Calculated properties

Q: What does DFT-LDA give for a (11-20) slab of rhombohedral cadmium mercury zinc telluride (CdHg$_3$ZnTe$_5$) in R3m, #160 (6.8 Å film)?
A: The ionization energy is 5.21 eV.

Task: estimate the r2SCAN+SOC result for a (10-10) slab of trigonal La$_2$PdAl$_6$ intermetallic in P-3m1, #164 (5.2 Å film) (remark: doubtful).
Answer: DOS near E$_F$ (about ±0.2 eV) 0.512 states/eV per atom